DFT results

We ran MACE-MPA-0 (machine-learned potential) on the (11-20) Ga3B2NP4 surface in R3m (3.4 Å thin film) and found that its surface energy is 0.46 J/m².

We ran HSE06 hybrid DFT on the (100) Al4GaAs3Sb2 surface in I-4m2 (4.2 Å thin film) and found that its surface energy is 0.55 J/m².

When the (010) Zn2Cd3Te5 surface in Cm (4.5 Å thin film) is calculated with PET-OMAD-S (machine-learned potential), the surface energy is 0.24 J/m².

We ran r2SCAN+rVV10 on the (100) CrLiKO4 surface in I-4 (5.5 Å thin film) and found that its surface energy is 0.23 J/m².